{"compound": "Cs4Au3Ag", "space_group": "Pmm2", "method": "GGA-PBEsol", "bulk modulus K [GPa]": 14}
{"compound": "Ta3NbW2Mo2", "space_group": "Pmm2", "method": "GGA-PBEsol", "bulk modulus K [GPa]": 251}
{"compound": "Li2HgPbO4", "space_group": "I-42m", "method": "GGA-PBEsol", "bulk modulus K [GPa]": 54}
{"compound": "Ba4Hf3O10", "space_group": "I4/mmm", "method": "GGA-PBEsol", "bulk modulus K [GPa]": 143}
{"compound": "RbScCdBr6", "space_group": "P312", "method": "MACE-MPA-0 (machine-learned potential)", "bulk modulus K [GPa]": 10}
{"compound": "NaScSeTe", "space_group": "R3m", "method": "vdW-DF-C09", "bulk modulus K [GPa]": 42}
{"compound": "ScCoFeGe2", "space_group": "I-4m2", "method": "MACE-MPA-0 (machine-learned potential)", "bulk modulus K [GPa]": 126}
{"compound": "CdHg2Zn2S5", "space_group": "I-4m2", "method": "Stillinger-Weber (force field)", "bulk modulus K [GPa]": 73}
{"compound": "NbCoGa2", "space_group": "P4/mmm", "method": "HSE", "bulk modulus K [GPa]": 150}
{"compound": "GeSnS4", "space_group": "I-4", "method": "PET-MAD-S 1.6 (machine-learned potential)", "bulk modulus K [GPa]": 13}
{"compound": "Zr2S3Te", "space_group": "Pmn2_1", "method": "r2SCAN+rVV10", "bulk modulus K [GPa]": 30}
{"compound": "CsIrSe2", "space_group": "P6_3/mmc", "method": "HSE", "bulk modulus K [GPa]": 62}